{"formula": "LaAgO (lanthanum silver oxide)", "sg": "P4/nmm", "xc": "r2SCAN+D4", "E_f [eV atom⁻¹]": -2.1}
{"formula": "As1 F6 In1 V1", "sg": "P3", "xc": "HSE", "E_f [eV atom⁻¹]": -2.4}
{"formula": "Al2 As4 In3 N1", "sg": "R3m", "xc": "r²SCAN", "E_f [eV atom⁻¹]": -0.4}
{"formula": "KCe2FeO6 (potassium cerium iron oxide)", "sg": "R-3", "xc": "r²SCAN", "E_f [eV atom⁻¹]": -2.7}